DFT results

dissociation of adsorbed AlH(CH₃) into adsorbed AlH and CH₃ on the Al-terminated Al₃Ta(110) surface
functional: r2SCAN+rVV10//rev-vdW-DF2
remark: the same calculation in rev-vdW-DF2 missed its lab check; the top lies below the separated reactants or products
activation barrier from the adsorbed reactant: 0.90 eV

bond-breaking step RhCl(PF₃)₂* → Rh(PF₃)₂* + Cl* on hydrogen-precovered rhodium (111), 5.1 H nm⁻², 1.57 nm² cell
functional: optB88-vdW//rev-vdW-DF2
remark: the same calculation in rev-vdW-DF2 missed its lab check on clean surfaces' barriers; it may split as it lands
activation barrier from the adsorbed reactant: 0.10 eV

HF* → F* + H* on the Si-terminated PtSi(011) surface (b < a < c setting)
functional: optB88-vdW//rev-vdW-DF2
remark: the same calculation in rev-vdW-DF2 missed its lab check
activation barrier from the adsorbed reactant: 0.33 eV
energy of the transition state relative to the gas-phase reactant: 0.07 eV

CH₃N(ads) → CH₃(ads) + N(ads) on CoAl(110) with mixed Al/Co termination
functional: r2SCAN+rVV10//rev-vdW-DF2
remark: the same calculation in rev-vdW-DF2 missed its lab check; the energy of spin polarization is rev-vdW-DF2's; the slab's lower magnetic state isn't used
activation barrier from the adsorbed reactant: 1.68 eV

the reaction CH3CH2CH2CH* → CH3CH2CH2C* + H* on Co/Si-terminated CoSi(100)
functional: rev-vdW-DF2
remark: this method missed its lab check
activation barrier from the adsorbed reactant: 0.67 eV

the reaction CH2C(C)O* → CHC(C)O* + H* on Mo(110)
functional: rev-vdW-DF2
remark: this method missed its lab check
activation barrier from the adsorbed reactant: 1.00 eV

the reaction H2* → 2 H* on Al/Ni-terminated NiAl(110) precovered with 7.5 Cl per nm², 0.94 nm² cell
functional: r2SCAN+rVV10//rev-vdW-DF2
remark: the same calculation in rev-vdW-DF2 missed its lab check on clean surfaces' barriers
activation barrier from the adsorbed reactant: 0.05 eV
reverse activation barrier from the separately adsorbed products: 0.54 eV
energy of the transition state relative to the gas-phase reactant: -0.35 eV

*AlHCl → *AlCl + *H over Ni(111)
functional: rev-vdW-DF2
remark: this method missed its lab check; the saddle is mainly another motion than the bond's breaking
activation barrier from the adsorbed reactant: 0.23 eV

dissociation of adsorbed Al(CH₃)₃F into adsorbed Al(CH₃)₂F and CH₃ on the Al-terminated Al₃Ti(110) surface
functional: rev-vdW-DF2
remark: this method missed its lab check
activation barrier from the adsorbed reactant: 0.23 eV

Al(CH₃)ClI(ads) → Al(CH₃)I(ads) + Cl(ads) on Al₃Sc(111) with mixed Al/Sc termination
functional: RPBE//rev-vdW-DF2
activation barrier from the adsorbed reactant: 0.33 eV
energy of the transition state relative to the gas-phase reactant: -0.75 eV

dissociation of CH₃Cl* into CH₃* and Cl* on N-terminated ε-TaN(101̄1)
functional: r2SCAN+rVV10//rev-vdW-DF2
remark: the same calculation in rev-vdW-DF2 missed its lab check
activation barrier from the adsorbed reactant: 0.10 eV
energy of the transition state relative to the gas-phase reactant: -1.17 eV

reaction Mo(CH3C(CH2)(CH3)N)((CH3)3CN)* → Mo((CH3)3CN)* + CH3C(CH2)(CH3)N* on Si-terminated hexagonal MoSi2(10-11)
functional: rev-vdW-DF2
remark: this method missed its lab check; the saddle has no imaginary mode on a rigid slab
activation barrier from the adsorbed reactant: 1.21 eV